1. MoSi2 (I4/mmm), free-standing 0.59 nm thick (101) film, 6 atomic layers, both faces Si-terminated and cut 0.99 Å above the next Mo layer, with 7.4 H atoms/nm² adsorbed in an ordered layer on the top face, 300 K, current along [010], by projection on atomic spheres: r2SCAN ballistic conductance projected onto the H adsorbate, normalized to the total 0.2 %, layer-resolved ballistic conductance fraction (layer 1 from the top, Si plane) 2.0 %, layer-resolved ballistic conductance fraction (layer 2 from the top, Mo plane) 31.7 %, layer-resolved ballistic conductance fraction (layer 3 from the top, Si plane) 2.5 %, layer-resolved ballistic conductance fraction (layer 4 from the top, Si plane) 2.7 %, layer-resolved ballistic conductance fraction (layer 5 from the top, Mo plane) 50.7 %
2. niobium (Im-3m, cubic), isolated [100] nanowire with a diameter of 1.52 nm, made, resolved by projection on spheres around the atoms, axial current, 300 K, 33 atoms in the 1D unit cell: r2SCAN (remark: magnetic here, unlike the bulk, perhaps spuriously; functionals differ widely on its moments; its moments gain little, and may vanish with more k-points; the k-mesh may miscount a channel) relative contribution of under-coordinated atoms to the ballistic conductance 62.0 %
3. copper (Fm-3m, cubic), self-supporting film (orientation (111), thickness 1.45 nm), thickness 7 ML, temperature 300 K, current direction [10-1], resolved by atomic-sphere weights: r2SCAN fraction of the ballistic conductance carried by layer 1 from the top 14.9 %, fraction of the ballistic conductance carried by layer 2 from the top 13.8 %, fraction of the ballistic conductance carried by layer 3 from the top 14.3 %, fraction of the ballistic conductance carried by layer 4 from the top 14.0 %
4. zirconium nitride (Fm-3m, cubic), self-supporting film (orientation (111), thickness 1.72 nm), 13 atomic layers, Zr-terminated on both sides, T = 300 K, transport along [10-1], projected onto atomic spheres: r2SCAN (remark: magnetic here, unlike the bulk, perhaps spuriously; functionals differ widely on its moments) layer-resolved ballistic conductance fraction (layer 7 from the top, Zr plane) 10.6 %